Q: What does r2SCAN meta-GGA give for La2Au15Sn2 (R-3m)?
A: The interband ε2 (3 eV) is 11 and the interband ε2 (5 eV) is 5.9.

Q: What does r2SCAN meta-GGA give for CoFeS3 (Cmc21)?
A: The plasma frequency is 1.57 eV, the rms Fermi velocity is 2.26 ×10⁵ m/s, the resistivity times mean free path is 49.4 ×10⁻¹⁶ Ω m², the lowest plasma frequency is 0.42 eV, the highest plasma frequency is 2.15 eV and the resistivity times mean free path along best axis is 29.7 ×10⁻¹⁶ Ω m².

Task: estimate the r2SCAN meta-GGA result for Fe2Hf4In5 (P2/m).
Answer: net magnetic moment 0.16 μB per atom

Q: What does r2SCAN meta-GGA give for 193Ir Mössbauer spectroscopy of AgGe3Ir4La2 (P-4m2)?
A: The mean isomer shift against Ir metal is 0.16 mm/s.

Task: estimate the r2SCAN meta-GGA result for NiCu (Pnma).
Answer: formation energy 0.05 eV per atom

Task: estimate the r2SCAN meta-GGA result for Fe2IrNi (I4/mmm).
Answer: mean Bader charge (Fe) 0.60 e, mean Bader charge (Ni) -0.13 e and mean Bader charge (Ir) -1.07 e

Q: What does r2SCAN meta-GGA give for Ge2NSc2Ti2 (I4/mmm)?
A: The net magnetic moment is 0.00 μB per atom.

Q: What does r2SCAN meta-GGA give for Nb5Ta2W (I4/mmm)?
A: The states at the Fermi level per eV per atom of its element (Ta 5d) is 1.07, the states at the Fermi level per eV per atom of its element (Nb 4d) is 1.03 and the states at the Fermi level per eV per atom of its element (W 5d) is 0.79.

Q: What does r2SCAN meta-GGA give for BeCl4Li2 (Pnma)?
A: The bulk over shear modulus is 1.66, the longitudinal sound speed is 4.79 km/s, the transverse sound speed is 2.77 km/s, the mean sound speed is 3.07 km/s, the Debye temperature is 344 K and the minimum lattice thermal conductivity is 0.81 W/(m K).

Task: estimate the r2SCAN meta-GGA result for HfRh8 (I4/mmm).
Answer: interband ε2 (0.5 eV) 198, interband ε2 (0.75 eV) 109, interband ε2 (1 eV) 72, interband ε2 (1.25 eV) 54, interband ε2 (1.5 eV) 40 and interband ε2 (2 eV) 25

Q: What does r2SCAN meta-GGA give for Cs3F7Ru (P4/mbm)?
A: The net magnetic moment is 0.18 μB per atom.

Task: estimate the r2SCAN+rVV10 result for AgKLuTe3 (P21/m).
Answer: states at Fermi level with spin-orbit coupling 0.34 per eV per atom